Computed values

r²SCAN+rVV10 predicts that Hf₂AgSe₄ (space group P6₃/mmc) has a formation energy of -1.18 eV per atom.
DFT (PBEsol) predicts that Be₁₆Pd₁₅Mo (space group Fm3̄m) has a formation energy of -0.56 eV per atom.
r2SCAN meta-GGA predicts that Nb8C (space group P21/m) has a formation energy of -0.17 eV per atom.
r²SCAN+rVV10 predicts that ZnNi₂As₂ (space group R3m) has a formation energy of -0.18 eV per atom.
r2SCAN meta-GGA gives Al₃MgGeN₅ (space group Pc) a formation energy of -1.26 eV per atom.
r2SCAN meta-GGA gives SnMg₄B₂ (space group C2/m) a formation energy of -0.13 eV per atom.
r2SCAN meta-GGA predicts that CoMnGe₄ (space group I4/m) has a formation energy of 0.04 eV per atom.
r2SCAN meta-GGA predicts that strontium orthogermanate (space group I4/mmm) has a formation energy of -2.67 eV per atom.